Simulation summary

When Li2Ag(CO3)2 in P-1 is calculated with r2SCAN meta-GGA, the EFG V_zz (C) is 2.95 ×10²¹ V/m² and the asymmetry parameter of the electric field gradient at C is 0.16.
When yttrium oxytelluride (Y2O2Te) in I4/mmm, #139 is calculated with r2SCAN meta-GGA, the EFG V_zz (Te) is -2.65 ×10²¹ V/m² and the asymmetry parameter of the electric field gradient at Te is 0.00.